When MgIn2SeSTe2 in No. 1 is calculated with r2SCANh (remark: doubtful: it includes the strain energy of another functional's geometry), the enthalpy of mixing ΔH_mix from the C2 end members MgIn2Se2Te2 and MgIn2S2Te2 is 0.278 meV per atom. When Ru2NiAl3 in No. 164 (at 5 GPa) is calculated with HSE06 hybrid DFT, the lowest optical phonon frequency at Γ (imaginary shown as negative) is 212.2 cm-1. When Al4NPBi2 in No. 6 is calculated with r2SCAN meta-GGA, the mean atomic volume is 22.1 Å3/atom. When V4AlMo3 in Fmmm is calculated with HISS (remark: without LO-TO splitting), the ω_max(Γ) is 433 cm-1. When TaW2Mo in No. 71 is calculated with DFT (PBEsol), the lowest optical phonon frequency at Γ (imaginary shown as negative) is 152.7 cm-1. When Zr2Sn3S7Se3 in No. 156 is calculated with MACE-MPA-0+D3(BJ) (machine-learned potential), the G_VRH is 22.42 GPa, the E_VRH is 56.26 GPa, the elastic tensor component C11 is 129.2 GPa, the elastic tensor component C12 is 37.44 GPa, the elastic tensor component C13 is 12.13 GPa and the elastic tensor component C33 is 36.22 GPa. We ran HSE06 hybrid DFT on Ra2YSbO6 in No. 225 and found that its calculated direct gap E_g,dir is 5.359 eV. When Ca2PtBi3 in No. 155 is calculated with DFT (PBEsol), the theoretical density is 8.830 g/cm³, the ⟨d_NN⟩ is 3.007 angstrom, the cell length a is 7.735 angstrom, the c-axis lattice parameter is 19.65 angstrom, the average distance from Ca to its 6 nearest neighbors is 3.258 angstrom and the average distance from Pt to its 6 nearest neighbors is 3.015 angstrom. We ran r2SCAN meta-GGA on Sr4Sb2O in I4mm and found that its cell length a is 4.974 angstrom, its c-axis lattice parameter is 17.37 angstrom, its theoretical density is 4.712 g/cm³, its ⟨d_NN⟩ is 2.866 angstrom, its shortest bond length from Sr to its first coordination sphere is 2.491 angstrom and its longest Sr–neighbour distance in the first coordination sphere is 3.905 angstrom. We ran r2SCAN meta-GGA on Al2NP in No. 31 (-1.5% biaxial strain in the (001) plane) and found that its mean atomic volume is 14.3 Å3/atom. We ran DFT-LDA on TiHfS3Se in No. 156 (remark: doubtful: it includes the strain energy of another functional's geometry) and found that its E_f is -1.56 eV/atom. We ran HSE06 hybrid DFT on TlPN2 in No. 227 and found that its electron effective mass is 0.24 mₑ. We ran HSE12s on wurtzite magnesium telluride (remark: without LO-TO splitting) and found that its ω_max(Γ) is 266 cm-1. When TiIn3N4 in No. 6 is calculated with GFN1-xTB (tight binding), the lowest optical phonon frequency at Γ (imaginary shown as negative) is 68.30 cm-1. When Hf4N in No. 221 (-0.75% uniaxial strain along [001]) is calculated with HSE03, the mean atomic volume is 18.3 Å3/atom. We ran DFT (PBEsol) on Ti2NbGeSi5 in No. 5 and found that its density of electronic states g(E) within roughly 0.2 eV on either side of the Fermi level is 0.310 states/eV per atom, its G_VRH is 134.0 GPa, its E_VRH is 314.8 GPa, its Poisson's ratio (Hill) is 0.174, its polycrystalline longitudinal sound velocity is 8.088 km s⁻¹ and its transverse acoustic velocity v_T in polycrystalline form is 5.080 km s⁻¹.